transition-state theory on rev-vdW-DF2//r2SCAN+rVV10 gives the reaction [C4H9S]* + Ta(NtBu)(NMe2)3 → NMe2* + [C4H9S]Ta(NtBu)(NMe2)2 (Ta(NtBu)(NMe2)3 = (tert-butylimido)tris(dimethylamido)tantalum) at a full inhibitor layer of butanethiol (bound by BuSH → C4H9S* + ½ H2; 5.9 per nm²) on bare molybdenum(110) (1.54 nm² cell, gas at 10 Pa) (remark: not checked against measurements; a surface atom is drawn up, over an unknown barrier; an inhibitor lifts off the surface, over an unknown barrier; from a constrained structure, not a true saddle; the final products' energy is unknown; with estimated vibrations) a log10 of the net turnover frequency in s⁻¹ at 150 °C, neglecting competing reactions of -105.1, a log10 of the net turnover frequency in s⁻¹ at 250 °C, neglecting competing reactions of -86.2 and a log10 of the net turnover frequency in s⁻¹ at 350 °C, neglecting competing reactions of -73.4.
transition-state theory on HSE06-D3(BJ)//r2SCAN+rVV10 gives the reaction O-H* + Co(iPr-amd)2 → O-Co(iPr-amd)* + HiPr-amd (Co(iPr-amd)2 = bis(N,N'-diisopropylacetamidinato)cobalt) at a full inhibitor layer of (dimethylamino)trimethylsilane (bound by SiMe3(NMe2) + H* → SiC3H9* + C2H7N; 2.8 per nm²) on amorphous SiO2 surface bearing 4.1 OH groups per nm² (1.45 nm² cell, gas at 10 Pa) (remark: not checked against measurements; a higher saddle may lie on the way; from a constrained structure, not a true saddle; one patch of a glass that a learned potential made; the slab has a lower form; the true top may be higher; with estimated vibrations) a log10 of the net turnover frequency in s⁻¹ at 150 °C, neglecting competing reactions of -29.5, a log10 of the net turnover frequency in s⁻¹ at 250 °C, neglecting competing reactions of -25.2 and a log10 of the net turnover frequency in s⁻¹ at 350 °C, neglecting competing reactions of -22.2.